Computed values

the study of a defect in HSE06 (in r2SCAN's lattice) run on Ga27As26N (space group P1), Cr on Ga's site finished: defect's acceptor level by HSE06, above the valence-band top = 0.56 eV, defect's deepest level by HSE06, from the nearer band edge = 0.50 eV
r2SCAN, harmonic run on CsLaCdSe₃ (space group Cmcm) finished: lowest optical phonon at Γ (negative if imaginary) by r2SCAN = 30 cm⁻¹, highest phonon at Γ without the LO shift by r2SCAN = 198 cm⁻¹, lowest phonon among the waves that double the cell (negative if imaginary) by r2SCAN = 10 cm⁻¹, most imaginary phonon (negative, or 0 if there is none) by r2SCAN = 0 cm⁻¹, top of the phonon spectrum by r2SCAN = 208 cm⁻¹, mean phonon frequency by r2SCAN = 104 cm⁻¹